DFT results

## short-circuited W(110)/Pca2_1-Hf0.5Zr0.5O2(001)/W(110) heterostructure, 8 cation planes thick, ordered alloy, bcc W strained to fit the film, abrupt single-domain model, polarization counted from cubic fluorite, with Nb in place of all the outermost cations and 1/2 O added for each outermost cation at its top interface, at the bottom electrode
LDA on r2SCAN+rVV10 geometries results
remark: the same calculation in r2SCAN+rVV10 missed its lab check; includes any change in the interface's bonding
electron barrier with polarization pointing away from the electrode minus that with it pointing toward the electrode: -0.30 eV

## a shorted capacitor of tetragonal (P4mm) BaTiO3 (001) between RuO2-ended SrRuO3(001) electrodes, 13 cation planes thick, ending in BaO, cubic perovskite SrRuO3 strained to fit the film, abrupt single-domain model
PBEsol with a finer k-mesh on r2SCAN+rVV10 geometries results
remark: the same calculation in r2SCAN+rVV10 missed its lab check; sensitive to spin; a band edge may be pinned at the Fermi level; includes any change in the interface's bonding
electron barrier with polarization pointing away from the electrode minus that with it pointing toward the electrode: 0.49 eV